Within HSE06, tungsten diphosphide (No. 36) (-2% equibiaxial strain in (100)) is found to have a density of electronic states g(E) within roughly 0.2 eV on either side of the Fermi level of 0.151 states/eV per atom, a strain energy E<sub>s</sub> of 18.05 meV atom⁻¹ and a mean in-plane stress (negative in compression) of -10.04 GPa.

C40 vanadium disilicide (+2% equibiaxial strain in (11-20)) was studied in r2SCAN, where its density of electronic states g(E) within roughly 0.2 eV on either side of the Fermi level equals 0.574 states/eV per atom, its strain energy E<sub>s</sub> equals 14.65 meV atom⁻¹ and its mean in-plane stress (negative in compression) equals 8.919 GPa.